Ag₂Au₅InZn₂ [P4/mbm] / r2SCAN / electric field gradient Vzz at In -5.48 ×10²¹ V/m² / indium electric field gradient (EFG) asymmetry parameter 0.00 / magnitude of CQ(In) 102 MHz / highest-frequency In NQR line 17.0 MHz
AlCu₅Pt₂ [Pbam] / r2SCAN / Pt 5d contribution to N(EF) in states per eV per Pt atom 0.19 / Cu 3d contribution to N(EF) in states per eV per Cu atom 0.083 / Al 3p contribution to N(EF) in states per eV per Al atom 0.29
PS₃Sc₄ [Pm3̄m] / r2SCAN / number of 3d electrons per scandium atom in filled states 1.9 / scandium 3d band centre (filled states only, Fermi level at zero) -3.66 eV / number of 3p electrons per phosphorus atom in filled states 4.1 / phosphorus 3p band centre (filled states only, Fermi level at zero) -3.66 eV / number of 3p electrons per sulfur atom in filled states 4.8 / sulfur 3p band centre (filled states only, Fermi level at zero) -5.56 eV
La₂Pt₅Si [Imm2] / r2SCAN / resistivity–mean free path product along the worst axis 68.0 ×10⁻¹⁶ Ω m²
TaPt9In2 [P4/mmm] / r2SCAN / magnitude of CQ(In) 27.5 MHz / highest-frequency In NQR line 4.58 MHz
At₃Fr₂Rb [P3̄m1] / HSE06 / calculated bandgap energy 3.81 eV
CrHfS₆Sc₂ [R3] / r2SCAN / highest spin moment in any atom-centred sphere 3.30 μ_B
AsC₂STi₄ [P6̄m2] / r2SCAN / V/N 12.9 A^3/atom